DFT results

MgCp2 adsorbed on α-quartz SiO2(0001) with 9.7 geminal silanols per nm² (adsorbed as the whole molecule, 0.70 per square nanometre) was studied in r2SCAN+rVV10 (remark: this method missed its lab check), where its E_slab+ads − E_slab − E_ads,free equals -0.51 eV.
CO2 adsorbed on bare NiSi(010), in the setting Pnma, whose b is the shortest axis (coverage 0.89 per nm², intact) was studied in r2SCAN+rVV10 (remark: not checked against measurements; the thin slab distorts; the surface is metastable, as it has a lower form), where its E_slab+ads − E_slab − E_ads,free equals -1.32 eV.